According to r²SCAN (on a learned potential's structures, which DFT didn't relax again where its forces were small, with any size correction from that potential's own relaxations), V3InO9 (C2/c, #15) (remark: here with no correction for the supercell's size) has a hydrogen interstitial migration energy for three-dimensional diffusion of 0.739 eV.

According to r²SCAN (on a learned potential's structures, which DFT didn't relax again where its forces were small, with any size correction from that potential's own relaxations), orthorhombic lanthanum indate has a hydrogen interstitial migration energy for three-dimensional diffusion of 0.544 eV.

According to r²SCAN (on a learned potential's structures, which DFT didn't relax again where its forces were small, with any size correction from that potential's own relaxations), scheelite thorium germanate has a hydrogen interstitial migration energy for three-dimensional diffusion of 0.576 eV.

At the r²SCAN (on a learned potential's structures, which DFT didn't relax again where its forces were small, with any size correction from that potential's own relaxations) level, calcio-olivine (dicalcium silicate) shows a hydrogen interstitial migration energy for three-dimensional diffusion of 0.881 eV.

According to r²SCAN (on a learned potential's structures, which DFT didn't relax again where its forces were small, with any size correction from that potential's own relaxations), Hf3GeO8 (I-42m, #121) has a hydrogen interstitial migration energy for three-dimensional diffusion of 1.037 eV.

According to r²SCAN (on a learned potential's structures, which DFT didn't relax again where its forces were small, with any size correction from that potential's own relaxations), Sr3Al2O6 (tristrontium aluminate) (I4/mmm, #139) (remark: here with no correction for the supercell's size) has a hydrogen interstitial migration energy for three-dimensional diffusion of 1.342 eV.